Simulation summary

cubic FeF3 (Pm-3m, #221) | r2SCAN with spin–orbit coupling | orbital magnetic moment of iron with spins along [111]: 0.009 μB | orbital magnetic moment of iron with spins along [1 −1 0]: 0.009 μB
SrIn2SnBi2 (Pmc2_1, #26) | r2SCAN+rVV10 | occupied Sn 5p band center relative to the Fermi level: -2.77 eV | n(Bi 6s) per atom summed over filled states: 1.8 | occupied Bi 6s band center relative to the Fermi level: -10.97 eV | n(Bi 6p) per atom summed over filled states: 3.5 | occupied Bi 6p band center relative to the Fermi level: -2.69 eV
Ba8NiPdAu2 (P2/m) | r²SCAN | Pd NQCC (absolute value): 46.0 MHz | highest ν_NQR(Pd): 13.0 MHz
KFe4(PO4)3 (P2_1/c, #14) | r2SCAN+U | average Bader charge of K: 0.89 e | average Bader charge of Fe: 1.53 e | average Bader charge of P: 3.87 e | average Bader charge of O: -1.55 e
ScZrAl2 (Cmmm, #65) | r²SCAN | Im ε_inter at ħω = 0.5 eV: 44 | Im ε_inter at ħω = 0.75 eV: 41 | Im ε_inter at ħω = 1 eV: 30 | Im ε_inter at ħω = 1.25 eV: 25 | Im ε_inter at ħω = 1.5 eV: 22 | Im ε_inter at ħω = 2 eV: 18
KNbWO6 (Ima2, #46) | r²SCAN | first-neighbor distance r(W–O): 1.76 Å | first-neighbor distance r(Nb–O): 1.90 Å | first-neighbor distance r(K–O): 2.73 Å
MnPt2O6 (P-31m, #162) | r²SCAN | paramagnetic Curie–Weiss temperature: -119 K
Ba2Pd6GeSb (C2/m, #12) | r²SCAN | absorption cross section per particle volume (C_abs/V) for a small sphere immersed in water, 400 to 700 nm: 19 μm²/μm³ | absorption cross section per particle volume (C_abs/V) for a small sphere immersed in water, 700 to 1350 nm: 7.2 μm²/μm³
Ba5P4 (Pnma, #62) | r2SCAN+rVV10 shifted to the HSE06 gap | RI at 589 nm (along a): 3.53 | b-axis refractive index at 589 nm: 3.72 | index of refraction for c-polarized light (589 nm): 3.77
Li3CeTh2Te6 (C2/m, #12) | r2SCAN+rVV10 | n(Ce 5d) per atom summed over filled states: 2.0 | n(Ce 4f) per atom summed over filled states: 1.3 | occupied Ce 4f band center relative to the Fermi level: -0.73 eV | n(Th 6d) per atom summed over filled states: 2.7 | n(Th 5f) per atom summed over filled states: 0.5 | occupied Th 5f band center relative to the Fermi level: -2.66 eV
Ag2PbTiF8 (P2/m, #10) | r2SCAN shifted to the HSE06 gap | RI (long-wavelength limit): 1.73 | optical dielectric constant: 3.00 | n at 589 nm: 1.77 | long-wavelength refractive-index anisotropy: 0.068 | Δn at 589 nm: 0.080 | Abbe no.: 26
MgVBr4 (P2/m) | r2SCAN+U+rVV10 | V/N: 26.0 Å3/atom
Sr2FeScO5 (Cmc2_1, #36) | r2SCAN+U | maximum spin moment within an atomic sphere: 3.72 μB | ΔE (lowest non-altermagnetic order minus lowest altermagnetic order): -87 meV per magnetic atom
Ca3HfPt4 (P4/mmm, #123) | r²SCAN | reflectivity at 450 nm: 49 % | reflectivity at 550 nm: 66 % | reflectivity at 633 nm: 71 % | reflectivity at 650 nm: 71 %
ScTaCoRu (P4mm, #99) | r²SCAN | Ta NQCC (absolute value): 379 MHz | highest ν_NQR(Ta): 81.2 MHz | electric field gradient V_zz at Co: 0.56 ×10²¹ V/m² | η of the EFG at Co: 0.00 | Co NQCC (absolute value): 5.64 MHz | highest ν_NQR(Co): 1.21 MHz
La2MgZn4Si3 (P-4m2) | r²SCAN | Im ε_inter at ħω = 3 eV: 21 | Im ε_inter at ħω = 5 eV: 7.4